According to DFT (PBEsol), beta-LiPb (Pm-3m) has a density of states N(E) averaged over approximately E_F ± 0.4 eV of 0.345 states/eV per atom.
At the DFT (PBEsol) level, gold replacing cobalt in AlCoMn2 (F-43m) (on 1 of 8 sublattice sites) (remark: doubtful) shows a substitution energy E_sub of 1.3 eV.
According to PET-OMat-S (machine-learned potential), FeMn11Ni2Pd2Pt4 (I4mm) (remark: doubtful: it relaxed to a cell whose proportions differ from the given one's by over 8%) has an arithmetic mean of the Voigt and Reuss shear moduli of 44.83 GPa, a Hill-averaged Young's modulus of 120.6 GPa, a maximum zone-centre vibrational frequency of the computational cell of 252.0 cm^-1, a Fe6Pt2PdNi–Mn6Pt2PdNi mixing energy (P4mm endmembers as reference) of -3.765 meV atom⁻¹, a Poisson's ratio ν_H in the Hill approximation of 0.345 and a polycrystalline P-wave velocity of 4.234 km s⁻¹.
At the DFT (r2SCAN) level, the (010) surface of CaNi2In2 (C2/m) (7.9 Å film) shows a density of states N(E) averaged over approximately E_F ± 0.2 eV of 0.660 states/eV per atom.
At the HISS level, the (001) surface plane of FeGeMn (Pnma) (11.2 Å thick layer) shows a computed band gap of 0.0 eV.
At the DFT (PBEsol) level, a neutral vacant silver site (next to 8 Ag and 4 Al) in Ag3Al (C2/c) (supercell size: 32 atoms, chemical potential limit: Ag-rich) shows a formation enthalpy of 0.9 eV.
At the DFT (r2SCAN) level, the (101) surface plane of Cu2PdY3 (P4/mmm) (9.8 Å thick layer) shows a density of states N(E) averaged over approximately E_F ± 0.2 eV of 0.873 states/eV per atom.
According to DFT (PBEsol), Ba2CuPtZn6 (R-3m) has a cell volume per atom of 21 A^3/atom.